DFT results

transition-state theory on r²SCAN+rVV10 (no better than guessing on published processes) gives the initial uptake of bis(cyclopentadienyl)ruthenium with no inhibitor on bare Cu(111) versus methylated amorphous SiO2 (a model of SiOCH), with 2.8 Si-CH3 and 1.4 OH per nm² (precursor at 10 Pa) (remark: this method missed its lab check on sticking probabilities; first steps on ideal surfaces, not a film's selectivity; one patch of a glass that a learned potential made; the slab may have a lower form; this approach missed its lab check on selectivity; uptake on Cu(111) may be too high; uptake on SiOCH may be too low) a log10 of the uptake rate ratio of Cu(111) to SiOCH at 150 °C of 18.2, a log10 of the uptake rate ratio of Cu(111) to SiOCH at 250 °C of 14.0 and a log10 of the uptake rate ratio of Cu(111) to SiOCH at 350 °C of 11.1.